Crystal; Space group; Functional; Remark; K/G; vl [km s⁻¹]; Transverse sound velocity [km s⁻¹]; Debye sound velocity vD [km s⁻¹]; θ_Debye [K]; κ_min [W m⁻¹ K⁻¹]
monoclinic V₂MgCu₂O₈; P2₁/c; DFT-r2SCAN; -; 2.21; 6.28; 3.34; 3.73; 487; 1.4
NaVF3; Pnma; r2SCAN+U; -; 2.32; 5.65; 2.96; 3.31; 428; 1.2
tetragonal Ca₈As₅S; I4̄; r2SCAN+rVV10; metallic, and in good metals electrons carry most of the heat; 1.77; 5.02; 2.85; 3.17; 325; 0.71
rhombohedral SnPd₄Mg₂Sb; R3̄m; DFT-r2SCAN; metallic, and in good metals electrons carry most of the heat; 3.40; 4.35; 2.00; 2.25; 261; 0.71